Calculated properties

| Crystal | Theory | Remark | Electronic permittivity of the film along the normal |
|---|---|---|---|
| hexagonal Si3N4(10-10) deposited on Ti(0001), which rearranged | r²SCAN+rVV10 | this method missed its lab check | 4.02 |
| LaLuO3(100) deposited on Pd(100) | r²SCAN+rVV10 | this method missed its lab check | 4.44 |
| R-3c Al2O3(0001) on Fm-3m Ni(111) | r²SCAN+rVV10 | this method missed its lab check | 3.09 |
| orthorhombic SrZrO3(101) deposited on Ru(10-10) | r²SCAN+rVV10 | this method missed its lab check | 4.28 |
| BaF2(111) deposited on Pt(111) | r²SCAN+rVV10 | this method missed its lab check | 2.30 |
| Zr3GeO8(001) deposited on Nb(100) | r²SCAN+rVV10 | this method missed its lab check | 4.56 |
| tetragonal ZrO2(101) deposited on Rh(111) | r²SCAN+rVV10 | this method missed its lab check | 5.12 |
| c-BN(110) deposited on Mo(110) | r²SCAN+rVV10 | this method missed its lab check | 4.48 |